Within r2SCAN+rVV10, CrNbSe<sub>5</sub> (P2<sub>1</sub>/m) is found to have a log moment slope with log volume of 0.16 and a hydrostatic bulk modulus of 39.0 GPa.
Within r²SCAN, MnRuGe (P-62m) is found to have a log moment slope with log volume of 0.32 and a hydrostatic bulk modulus of 168 GPa.
Nb<sub>6</sub>CrGa (Pm-3) was studied in r²SCAN, where its log moment slope with log volume equals 2.24 and its hydrostatic bulk modulus equals 167 GPa.
Within r²SCAN, Co3Ir (Pmmn) is found to have a log moment slope with log volume of 0.68 and a hydrostatic bulk modulus of 246 GPa.
Within r²SCAN, Nb<sub>4</sub>FeNi (P4/mcc) is found to have a log moment slope with log volume of 3.29 and a hydrostatic bulk modulus of 188 GPa.
Within r²SCAN, Ba<sub>2</sub>Cu<sub>3</sub>RhF<sub>12</sub> (R-3m) is found to have a log moment slope with log volume of 0.01 and a hydrostatic bulk modulus of 49.9 GPa.
MnPd14Cu (P4/mmm) was studied in r²SCAN, where its log moment slope with log volume equals 1.14 and its hydrostatic bulk modulus equals 176 GPa.
Within r²SCAN, Ti<sub>2</sub>TaNb (F-43m) is found to have a log moment slope with log volume of 1.75 and a hydrostatic bulk modulus of 142 GPa.